Calculated properties

With r²SCAN, we obtain for A15 Ta₃Au a cell length a of 5.216 Å, a theoretical density of 17.32 g/cm³, an average distance from each atom to its closest neighbor of 2.685 Å, a shortest Ta nearest-neighbour distance of 2.608 Å and a longest Ta bond length in the first coordination shell of 3.194 Å. As measured, Ta3Au (Pm-3n) has a = 5.222 Å (Cr3Si type). Calculations on Mo₂Co₅Rh in Amm2, orthorhombic with GGA-PBEsol yield a cell length a of 4.083 Å, a b-axis length of 5.150 Å, a lattice parameter c of 8.828 Å, a theoretical density of 10.55 g/cm³, an average distance from each atom to its closest neighbor of 2.486 Å and a shortest Mo nearest-neighbour distance of 2.465 Å. With r²SCAN, we obtain for AgZn2GaO4 in Fmm2 a cell length a of 6.856 Å, a b-axis length of 6.860 Å, a lattice parameter c of 8.610 Å, a theoretical density of 6.107 g/cm³ and an average distance from each atom to its closest neighbor of 1.947 Å. With r²SCAN, we obtain for Sc2AlSi2 in Immm a cell length a of 3.931 Å, a b-axis length of 5.512 Å, a lattice parameter c of 8.073 Å, a theoretical density of 3.286 g/cm³ and an average distance from each atom to its closest neighbor of 2.575 Å. With r²SCAN+D3(BJ), we obtain for C₂F₃N in P2₁/c, monoclinic (under 1.5 GPa) a cell length a of 4.241 Å, a b-axis length of 9.051 Å, a lattice parameter c of 7.917 Å, a theoretical density of 2.079 g/cm³, an average distance from each atom to its closest neighbor of 1.269 Å and an avg. 1NN shell distance (F site) of 1.330 Å. Calculations on TaV2 in Cmmm (+0.8% uniaxial strain along [100]) with r²SCAN yield a cell length a of 4.437 Å, a b-axis length of 13.06 Å, a lattice parameter c of 3.109 Å, a theoretical density of 10.43 g/cm³, an average distance from each atom to its closest neighbor of 2.611 Å and a shortest Ta nearest-neighbour distance of 2.667 Å. Calculations on NiCu₅Al₄ in P3m1, trigonal with r²SCAN yield a cell length a of 2.668 Å, a lattice parameter c of 21.02 Å, a theoretical density of 6.207 g/cm³ and an average distance from each atom to its closest neighbor of 2.549 Å. Calculations on UNi₂P₂ in I4/mmm, tetragonal (uniaxial strain ε = +0.75% along [110]) with GGA-PBEsol yield a cell length a of 3.723 Å, a lattice parameter c of 9.800 Å, a theoretical density of 10.20 g/cm³, an average distance from each atom to its closest neighbor of 2.378 Å, a shortest P nearest-neighbour distance of 2.253 Å and a longest P bond length in the first coordination shell of 2.362 Å.